Simulation summary

- orthorhombic Cd7MgTe8 (Fmm2): RS-DDH theoretical widest gap near the Fermi level 1.620 eV, theoretical gap between filled and empty levels 1.620 eV
- trigonal CdPb2SeTe2 (P3m1), neutral Cd antisite on the Te site (next to 6 Pb), simulation box of 24 atoms: HSE06 hybrid DFT theoretical widest gap near the Fermi level 0.490 eV, theoretical gap between filled and empty levels 0.000 eV